ScAgSi (space group Pnma)
functional: r²SCAN
plasma frequency ωp: 1.10 eV
rms electron group velocity at EF: 2.50 ×10⁵ m/s
ρ0 × λ: 116 ×10⁻¹⁶ Ω m²
minimum unscreened plasma frequency: 0.70 eV
largest intraband plasma frequency: 1.51 eV
ρ × λ (best axis): 66.7 ×10⁻¹⁶ Ω m²

orthorhombic LaSc2Ge4 (space group Immm, orthorhombic)
functional: r²SCAN
plasma frequency ωp: 2.17 eV
rms electron group velocity at EF: 3.19 ×10⁵ m/s
ρ0 × λ: 35.8 ×10⁻¹⁶ Ω m²
minimum unscreened plasma frequency: 1.79 eV
largest intraband plasma frequency: 2.65 eV
ρ × λ (best axis): 23.8 ×10⁻¹⁶ Ω m²

tetragonal Pr2MoC2 (space group P4_2/mnm, tetragonal)
functional: r²SCAN
plasma frequency ωp: 2.10 eV
rms electron group velocity at EF: 2.48 ×10⁵ m/s
ρ0 × λ: 30.9 ×10⁻¹⁶ Ω m²
minimum unscreened plasma frequency: 1.15 eV
largest intraband plasma frequency: 2.44 eV
ρ × λ (best axis): 23.6 ×10⁻¹⁶ Ω m²

monoclinic Sr2PtSb2 (space group C2/m, monoclinic)
functional: r2SCAN+rVV10
plasma frequency ωp: 2.32 eV
rms electron group velocity at EF: 3.28 ×10⁵ m/s
ρ0 × λ: 37.1 ×10⁻¹⁶ Ω m²
minimum unscreened plasma frequency: 1.60 eV
largest intraband plasma frequency: 2.99 eV
ρ × λ (best axis): 28.7 ×10⁻¹⁶ Ω m²

VPd4Cu (space group Pmmm)
functional: r²SCAN
plasma frequency ωp: 3.42 eV
rms electron group velocity at EF: 3.30 ×10⁵ m/s
ρ0 × λ: 15.2 ×10⁻¹⁶ Ω m²
minimum unscreened plasma frequency: 2.88 eV
largest intraband plasma frequency: 4.13 eV
ρ × λ (best axis): 12.2 ×10⁻¹⁶ Ω m²

tetragonal Ca3AuSn2 (space group P4/mmm, tetragonal)
functional: r²SCAN
plasma frequency ωp: 5.45 eV
rms electron group velocity at EF: 8.16 ×10⁵ m/s
ρ0 × λ: 15.2 ×10⁻¹⁶ Ω m²
minimum unscreened plasma frequency: 3.06 eV
largest intraband plasma frequency: 6.32 eV
ρ × λ (best axis): 11.8 ×10⁻¹⁶ Ω m²

hexagonal Zr6CrSn2 (space group P-62m, hexagonal)
functional: r²SCAN
plasma frequency ωp: 1.95 eV
rms electron group velocity at EF: 2.16 ×10⁵ m/s
ρ0 × λ: 29.4 ×10⁻¹⁶ Ω m²
minimum unscreened plasma frequency: 1.41 eV
largest intraband plasma frequency: 2.73 eV
ρ × λ (best axis): 15.7 ×10⁻¹⁶ Ω m²

hexagonal Ba4In5 (space group P6_3/mmc, hexagonal)
functional: r²SCAN
plasma frequency ωp: 1.34 eV
rms electron group velocity at EF: 2.61 ×10⁵ m/s
ρ0 × λ: 77.6 ×10⁻¹⁶ Ω m²
minimum unscreened plasma frequency: 1.34 eV
largest intraband plasma frequency: 1.36 eV
ρ × λ (best axis): 75.9 ×10⁻¹⁶ Ω m²